formula & space group & system & method & energy relative to the unstrained cell [meV/atom] & mean in-plane stress, positive in tension [GPa] \\
\hline
Rh₅Ta & #65 & +1% (010) biaxial strain, out-of-plane dimension fixed & PET-OMat-S (machine-learned potential) & 4.844 & 5.167 \\